First-principles data

formula  symmetry  case  method  remark  result
reaction Al(C2H5)* + H* → Al* + C2H6* on Al/Cu-terminated θ-CuAl2(101)  -  -  optB88-vdW//rev-vdW-DF2  the same calculation in rev-vdW-DF2 missed its lab check  E_act vs. separately adsorbed reactants 1.55 eV
monoclinic HfO2(010) between TiN(001) electrodes with 7.5 more O per nm²  -  O atom (bonded to 2 Ti at 1.92 to 2.11 Å and 1 Hf at 2.07 Å; 2.9 Å from the defect's centre; 1.8 Å into the monoclinic HfO2(010) from the electrode's outer plane) at N on O's site (1.5 Å into the monoclinic HfO2(010) from the electrode's outer plane) in a stack  r2SCAN  one small model of the interface; includes a wider rearrangement of the stack  Bader atomic charge QB(O) in the electronic ground state -1.20 e; core-hole-induced increase in on-site electron occupation for bands within about 1 eV of EF 0.00
SiHCl3* → SiCl3* + H* on Si-terminated C54-TiSi2(111) with preadsorbed CH3CH(CH3)O at 4.4 nm⁻²  -  A = 1.36 nm²  r2SCAN+rVV10//rev-vdW-DF2  the same calculation in rev-vdW-DF2 missed its lab check on clean surfaces' barriers; the surface itself rearranges; the layer rearranges into a lower form than its reference; the layer has a lower arrangement that the search missed; the barrier may be too high, as the path starts above the reactants' lowest state; counts from the reactant's rearranged layer; the top may be too high, as its layer is in a higher form than the reactant's; the search may have missed a lower arrangement of the layer; the barrier may be too low, as DFT didn't follow the whole path  transition-state energy relative to the adsorbed reactant 1.79 eV
interstitial H atom near the interface of a Si2N2O layer on Si(001)  -  EF at the VBM of Si, vs. H2 molecules, 5.6 Å into the Si from interface 1, bonded to 2 Si (charge +1) and 1 Si (charge -1)  HISS  one site in one model; its depth differs with its charge; not checked against measurements  ΔHf (q = -1) 2.78 eV
a shorted capacitor of polar (Pca21) ZrO2 (001) between Zr(0001) electrodes  -  8 cation planes thick, hcp Zr strained to fit the film, abrupt single-domain model, polarization counted from cubic fluorite  LDA on r2SCAN+rVV10 geometries  the same calculation in r2SCAN+rVV10 missed its lab check; the electrode is strained by up to 6.2%; an electrode reconstructed; includes any change in the interface's bonding  switching-induced shift of the electron injection barrier (P away from minus toward the electrode) 0.13 eV
amorphous oxide with a metal composition of In:Ga:Zn = 1:3:6  -  O atom (bonded to 1 Ga and 2 Zn; 2.96 Å from the defect) at an O vacancy (charge 0; the missing O was bonded to 1 Ga and 3 Zn; nearest metals Zn at 1.7 Å, Zn at 1.7 Å, Zn at 1.9 Å, Ga at 2.1 Å and Ga at 3.3 Å)  r2SCAN  such values missed their lab check; a learned potential made the glass  nuclear quadrupole coupling constant C_Q of ¹⁷O 5.26 MHz; electric-field-gradient (EFG) asymmetry η 0.21
Ga-Zn-O in the amorphous phase (Ga:Zn at. ratio 2:1)  -  Ga atom (bonded to 4 O; 3.75 Å from the defect) at an O vacancy (charge +2; the missing O was bonded to 2 Ga and 1 Zn; nearest metals Zn at 2.4 Å, Ga at 2.5 Å, Ga at 2.8 Å, Ga at 2.9 Å and Zn at 3.3 Å)  r2SCAN  such values missed their lab check; a learned potential made the glass  nuclear quadrupole coupling constant C_Q of ⁷¹Ga 14.9 MHz; electric-field-gradient (EFG) asymmetry η 0.38
PtAl2  Fm-3m  F trapped at a vacancy of Pt  RPBE on rescaled r2SCAN geometries  not checked against measurements; the lowest interstitial has a host atom off its site, which may take a high barrier to reach; in the undisturbed crystal it would dissolve less, bind to vacancies more strongly and perhaps move faster  log₁₀ cv for 50% F trapping at 100 °C (cv in vacancies per host atom) -23.2; log₁₀ cv for 50% F trapping at 400 °C (cv in vacancies per host atom) -13.0; log₁₀ cv for 50% F trapping at 800 °C (cv in vacancies per host atom) -8.2
near-interface trivalent silicon (two Si back bonds, one O back bond), HfO2 on Si(001)  -  0.4 Å into the Si from interface 1, the upper (001) face of Si against HfO2, total charge 0, reaction: Si-H + NH3 → Si-NH2 + H2  HSE06  one path at one site in one model; not checked against measurements  IS energy vs. isolated neutral passivated site + NH3(g) 0.43 eV; energy of the transition state with respect to a lone neutral passivated site and a free NH3 molecule 1.88 eV
GaAs  F-43m  Ge on As's site at the As core of the 90° Shockley partial, Burgers vector 1/6⟨112⟩, line along ⟨110⟩, glide plane (111), core structure: glide set, with the double-period reconstruction, one defect per 16.0 Å of line  HSE06 on r2SCAN geometries  the same calculation in r2SCAN missed its lab check in Si; includes the potential of a charged line, which depends on the cell  segregation energy to the dislocation with EF at VBM + 0.25 eV, sign chosen so that positive means attraction 0.95 eV; segregation energy to the dislocation with EF at VBM + 1.11 eV, sign chosen so that positive means attraction 0.95 eV
a-InGaZnO4 cooled at a rate of 3 × 10¹² K/s  -  Zn atom (bonded to 5 O; 3.16 Å from the defect) at interstitial H (charge +1; as a hydroxyl; nearest metals Ga at 2.4 Å, Zn at 2.5 Å, In at 2.6 Å, In at 3.1 Å and Zn at 3.1 Å)  r2SCAN  not checked against measurements; a learned potential made the glass; without the cell's charged background, about 0.2 eV higher per unit of positive charge; with the core hole its sign may differ  initial-state ΔBE(Zn 1s) vs. the Zn mean in the defect-free film 0.30 eV; initial-state contribution to the Zn 1s binding energy shift, referenced to the same atom with no defect present 0.13 eV
β-Si3N4  -  aluminum-for-silicon substitution, charge 0, 1 unpaired e⁻, defect conc. 1E20/cm³  HSE06 (partly with r2SCAN force constants) + T-matrix and Boltzmann transport  the same calculation in r2SCAN missed its lab check; leaves out scattering by the defect's spin or reorientation; this method makes the pure crystal's conductivity far too high  lattice thermal conductivity perpendicular to the c axis at 300 K 93.5 W/mK; phonon thermal conductivity parallel to the c-axis at T = 300 K 180 W/mK
Ga-Zn-O in the amorphous phase (Ga:Zn at. ratio 1:2)  -  Zn atom (bonded to 4 O; 2.96 Å from the defect) at an O vacancy holding one H (charge -1; as H on metal; the missing O was bonded to 1 Ga and 3 Zn; nearest metals Zn at 1.3 Å, Ga at 1.7 Å, Zn at 2.0 Å, Zn at 2.1 Å and Zn at 3.2 Å)  r2SCAN  not checked against measurements; a learned potential made the glass; it may ionize in a larger cell; metals trap two of the electrons, and in HSE06 such forms are almost never as stable as charge +1; without the cell's charged background, about 0.2 eV higher per unit of positive charge; with the core hole its sign may differ  initial-state ΔBE(Zn 1s) vs. the Zn mean in the defect-free film -0.27 eV; initial-state contribution to the Zn 1s binding energy shift, referenced to the same atom with no defect present -0.02 eV
N-covered CoSi2(111), Si-Co-Si trilayer terminated (12.8 N per nm², starting from the bare surface)  -  cell area 1.10 nm²  r2SCAN+rVV10  a rebuilt layer, which a real surface needn't reach; from a provisional projection  mean pre-modification ICOHP of the unbroken back bonds to Co for a lifted surface Si atom that binds 2 added N -1.73 eV; ICOHP on the modified surface averaged over the intact backbonds to Co neighbors of a raised surface Si bearing 2 added N -3.41 eV
V(001)/P4mm-KNbO3(001)/V(001) junction in short circuit  -  16 cation planes thick, ending in NbO2 below and KO above, bcc V strained to fit the film, abrupt single-domain model, polarized away from the top interface, planes counted from the interface that the polarization points away from  r2SCAN+rVV10  not checked against measurements; the electrode is strained by up to 5.8%  local cation–anion polar displacement normal to the interface at cation plane 1 0.45 angstrom; local cation–anion polar displacement normal to the interface at cation plane 2 0.19 angstrom; local cation–anion polar displacement normal to the interface at cation plane 3 0.15 angstrom; local cation–anion polar displacement normal to the interface at cation plane 4 0.19 angstrom; local cation–anion polar displacement normal to the interface at cation plane 5 0.13 angstrom; local cation–anion polar displacement normal to the interface at cation plane 6 0.18 angstrom
P42/nmc-phase Hf0.25Zr0.75O2 whose cation sites are 6.25% Sr and whose O sites are 3.12% vacant, the vacancies compensating the dopant  -  unstressed, disorder represented by a single Zr23Hf7Sr2O62 quasirandom cell  r2SCAN+rVV10  the tetragonal cell is distorted, and is tetragonal only on average; nearer to cubic than to tetragonal  average effective coordination number of Sr 8.1; average length of bonds to Sr 2.529 angstrom; average effective coordination number of Zr 6.8; average length of bonds to Zr 2.154 angstrom; average effective coordination number of Hf 6.5; average length of bonds to Hf 2.127 angstrom
gaseous PF3  -  name: phosphorus trifluoride  G0W0@ωB97X-D3(BJ)//ωB97X-D3(BJ)  -  binding energy of occupied level 1, counted from the highest, with levels of like energy grouped 12.2 eV; binding energy of occupied level 2, counted from the highest, with levels of like energy grouped 15.9 eV; binding energy of occupied level 3, counted from the highest, with levels of like energy grouped 16.4 eV; binding energy of occupied level 4, counted from the highest, with levels of like energy grouped 17.5 eV; binding energy of occupied level 5, counted from the highest, with levels of like energy grouped 18.6 eV; binding energy of occupied level 6, counted from the highest, with levels of like energy grouped 19.5 eV
orthorhombic Hf0.5Zr0.5O2(100) on amorphous SiO2  -  O vacancy with added F (charge +1; 0.7 Å into the orthorhombic Hf0.5Zr0.5O2 from the interface; nearest its centre are F at 0.0 Å, Zr at 2.1 Å and Hf at 2.2 Å) in a stack  PBEsol on HSE06 geometries  atoms' shifts narrowly missed their lab check; one small model of the interface; the alloy is an ordered stand-in  initial-state O 1s core-electron binding energy shift (ΔCEBE) induced by the defect on one atom lying 2.8 Å from its centre, the higher in value of 2 classes at that radius 0.23 eV; initial-state O 1s BE shift due to the defect for the atom with the lower of 2 distinct values 2.9 Å from its center 0.20 eV; initial-state O 1s core-electron binding energy shift (ΔCEBE) induced by the defect on one atom lying 2.9 Å from its centre, the higher in value of 2 classes at that radius 0.29 eV; initial-state Si 2p XPS shift produced by the defect at a single atomic site 2.9 Å from its center 0.31 eV; initial-state Si 2p XPS shift produced by the defect at a single atomic site 3.0 Å from its center 0.25 eV; initial-state O 1s XPS shift produced by the defect at a single atomic site 3.0 Å from its center 0.36 eV
N on Si's site with added H near the interface of pseudomorphic Si0.75Ge0.25 on Si(001)  -  7.9 Å into the Si0.75Ge0.25 from interface 1  r2SCAN  one site in one model; the passivant doesn't stay bonded at the defect; this method missed its lab check  Si–H interatomic distance, q = 0 1.474 angstrom; harmonic Si-H stretch wavenumber, charge state 0 2239 cm-1; Si-H stretch wavenumber with anharmonic correction, charge 0 2138 cm-1; harmonic ν(Si-D) at q = 0 1611 cm-1; ν_anh(Si-D), charge 0 1560 cm-1
reaction Ir(C2H4)2(acac)* → Ir(C2H4)(acac)* + C2H4* on Ir(211) precovered with 1.6 acac per nm²  -  1.82 nm² cell, acac: acetylacetonate  RPBE//rev-vdW-DF2  the layer has a lower arrangement that the search missed; the barrier may be too high, as the path starts above the reactants' lowest state; the layer rearranges into a higher form than its reference, and a lower one may exist; the search may have missed a lower arrangement of the layer; DFT didn't follow the whole path; the clean surface's value is doubtful  change in transition-state energy from the clean surface, with both energies relative to the gas 1.28 eV
Ge vacancy near the GeO2/Ge(001) interface  -  0.1 Å from interface 2 in a-GeO2, coordinated by 1 Ge and 3 O  HISS  one site in one model; one charge is only metastable; includes a wider rearrangement of the stack; not converged with the cell's size; the same calculation in HSE06 missed its lab check  (+2/0) charge transition level above the Ge VBM -0.51 eV
Cu  Fm-3m  cleavage through a sheet of Mn on Cu sites in the (111) plane, Γ_Mn = 9.04 nm⁻² (1 per 2 primitive 2D cells), cell charge q = 0, cleaved between atomic planes spaced by 2.06 Å  PBEsol on rescaled r2SCAN geometries  not checked against measurements  change in unrelaxed cleavage energy per Mn atom with respect to the pristine crystal 0.12 eV; maximum traction under rigid separation (estimated at the r2SCAN peak-traction opening) 24.8 GPa; estimated change in peak cohesive stress (σ_max − σ_max,pure)/σ_max,pure at the r2SCAN peak-traction opening 5.2 %
H3PO4-assisted hydrolysis of the Si-Br bond of Si(SiH3)3-Br (cluster model of halogen-etched Si) in water  -  3 additional explicit water molecules, 1 M etchant, associative mechanism  PBE0-D3(BJ)/SMD//B3LYP-D4  this method missed its lab check; the change with temperature is unreliable; another of the molecules may react from a side branch more easily; rough, as its top isn't a saddle  common logarithm of the transition-state theory (TST) rate per bond per second in 1 molar etchant at 80 °C 5.8; common logarithm of the transition-state theory (TST) rate per bond per second in 1 molar etchant at 160 °C 5.3
sulfur substituting for silicon with added hydrogen close to the interface between Si4O5N2 and Si(001)  -  located in Si, interface 1 at a distance of 2.9 Å  TASK  one site in one model; one charge is only metastable; the same calculation in HSE06 missed its lab check  (0/-1) charge transition level above the Si VBM 1.28 eV
wurtzite AlN  P6_3mc  gold-for-aluminum substitution, spin-polarized, total moment 1 μB at charge state -1 and 0 μB at charge state -2  HSE06  -  total mass-weighted distortion ΔQ (-1/-2) 3.08 amu^½ Å; largest shift in atomic position between the relaxed -1 and -2 charge states 0.25 angstrom
α-quartz GeO2  -  complex of a fluorine-for-oxygen substitution and a silicon-for-germanium substitution, charge +1, C1 symmetry, local vibrational mode: the 9th highest of 9, in a phonon gap  r2SCAN  may lie within the host's longitudinal optical band  highest single-atom kinetic energy fraction of the mode among 3 O neighbors at 1.62 Å from the defect Si atom 0.21; kinetic energy distribution (KED) fraction for the F atom in the defect 0.12; kinetic energy distribution (KED) fraction for the Si atom in the defect 0.09; squared amplitude of the normalised mass-weighted eigenvector on a nearby Ge atom (highest value among 3 such atoms) 0.07; mode kinetic energy fraction on O at 1.62 Å from the defect Si atom (2nd highest value among 3 such neighbors) 0.05; fractional contribution of a nearby germanium atom to the kinetic energy of the mode (2nd highest of 3 such contributions) 0.04
pair of In2S3 monolayers isostructural with α-In2Se3 and stacked fourfold side to fourfold side as AcBbA (lower) and BcCaB (upper)  -  under a normal load of 1 GPa, stacking sequence read from the bottom, uppercase = anion  optB86b-vdW  not checked against measurements; a layer's own planes slip at some shifts, so it may keep its form only by symmetry  interlayer distance between facing atomic planes 2.789 angstrom; electrostatic potential difference (vacuum above minus vacuum below) 13.0 mV; rigid-layer shear mode frequency 18.5 cm-1; interlayer breathing mode of rigid layers 32.0 cm-1; average electrostatic potential at the top-layer atoms relative to the bottom-layer atoms 13.0 mV
Al2O3/In0.5Ga0.5As(110) interface with a nearby indium vacancy  -  in In0.5Ga0.5As, 7.0 Å off interface 2, lower face (110) of In0.5Ga0.5As against Al2O3, bonded to 4 As  HSE06  one site in one model; one charge is only metastable; this method missed its lab check  Fermi level position above the In0.5Ga0.5As VBM where the stable charge state changes between -2 and -3 0.55 eV; E_CBM(In0.5Ga0.5As) − ε(-2/-3) -0.03 eV; defect level (-2/-3) above EV of a-Al2O3 3.89 eV; conduction band minimum of amorphous Al2O3 minus the (-2/-3) charge transition level 1.54 eV
Sr4Hf3O10 in the Ruddlesden-Popper structure  -  pseudomorphic (001) layer, equibiaxial strain -2%, crystal symmetry P21/c  r2SCAN+rVV10  not checked against measurements; the Ruddlesden-Popper cell can't hold tilts that may lower it  calculated bandgap energy 4.82 eV
H2* → 2 H* on O-precovered Mo(321) (10.8 O/nm²)  -  A = 1.11 nm²  r2SCAN+rVV10//rev-vdW-DF2  the same calculation in rev-vdW-DF2 missed its lab check on clean surfaces' barriers  transition-state energy relative to the adsorbed reactant 0.17 eV
hexagonal La2O3  -  iron-for-lanthanum substitution, charge +3, spin 2, about C1 symmetry, nucleus: O with 1 Fe at 1.73 Å and 3 La at 2.65 to 2.79 Å, 1.73 Å from the atom with the most spin  r2SCAN on HSE06 geometries  this charge is never the stable one; a lower, rearranged state exists; the sign means little, as η is near 1  ¹⁷O nuclear quadrupole coupling e²Qq/h -1.75 MHz
Ir atom inserted into amorphous TiSi2O6  -  charge q = +1, average of all cells  HSE06 on r2SCAN geometries  not checked against measurements; a learned potential made the glass; a lower path may be missing  effective migration barrier over 10 Å, measured from the lowest site 2.25 eV